Simulation summary

Calculations on CH3C(O)2CHC(CH3)O adsorbed on the Rh(211) surface with optB88-vdW//rev-vdW-DF2 (remark: the same calculation in rev-vdW-DF2 missed its lab check) yield a formation energy referenced to gas-phase CH4, H2O and H2 of 4.38 eV.
With optB88-vdW//rev-vdW-DF2, we obtain for cyclo[CCHCHCHCH](ads) on Ru(10-15) (remark: the same calculation in rev-vdW-DF2 missed its lab check) an E_f (vs. CH4(g), H2(g)) of 3.82 eV.
Calculations on CCHC(C)O adsorbed on the Mo(110) surface with optB88-vdW//rev-vdW-DF2 (remark: the same calculation in rev-vdW-DF2 missed its lab check) yield a formation energy referenced to gas-phase CH4, H2O and H2 of 3.63 eV.
With HSE06 (relaxed in HSE06), we obtain for O_i in amorphous InGaZnO4 with a low mass density of 5.53 g/cm³ (site hosting a peroxide anion at net defect charge 0, cation–O distances 2.09 Å (Zn) and 2.12 Å (In) for one atom, 2.14 Å (Zn) and 2.15 Å (In) for the other, electron chemical potential at the CBM, ½O2 reference state) (remark: a learned potential made the glass; not checked against measurements, and a related check on crystals missed; one site in one model) an E_f (q = 0) of 0.90 eV and an E_f (q = -2) of -2.02 eV.